First-principles data

Within DFT-r2SCAN, ordered PbGe0.5Sn0.5 in P3m1 is found to have an energy of formation of 0.20 eV/atom.
HgZnMgTe3 in Imm2 was studied in DFT-PBEsol, where its energy of formation equals -0.43 eV/atom.
Within r2SCAN+rVV10, ordered Sn0.5Ge0.5Se0.5Te0.5 in Pm is found to have an energy of formation of -0.22 eV/atom.
A15 IrMo3 was studied in DFT-PBE, where its energy of formation equals -0.10 eV/atom.